At the B3LYP-D4/C-PCM with no outer waters level, the [Pb(C₃H₄N₂)(OH)(H₂O)₂]⁺ cation in water (seesaw, singlet, ligand bound by 1 ring N, protonated at ring N; ligand, in any protonation state: imidazole) shows a bond length from Pb to the ligand's ring N of 2.456 Å, a bond length from Pb to hydroxide of 2.232 Å, a shortest bond length from Pb to water of 2.637 Å and a longest bond length from Pb to water of 2.655 Å.

At the B3LYP-D4/C-PCM with no outer waters level, the [Pb(CH₂N₅)(H₂O)₄]⁺ cation in water (roughly square pyramidal, singlet, ligand bound by 1 ring N; ligand, in any protonation state: 5-aminotetrazolate) shows a bond length from Pb to the ligand's ring N of 2.467 Å, a shortest bond length from Pb to water of 2.608 Å and a longest bond length from Pb to water of 2.631 Å.

According to B3LYP-D4/C-PCM with no outer waters, the [Pb(C₆H₄N₃)(H₂O)₅]⁺ cation in water (roughly pentagonal pyramidal, singlet, ligand bound by 1 ring N; ligand, in any protonation state: benzotriazole) has a bond length from Pb to the ligand's ring N of 2.451 Å, a shortest bond length from Pb to water of 2.591 Å and a longest bond length from Pb to water of 2.839 Å.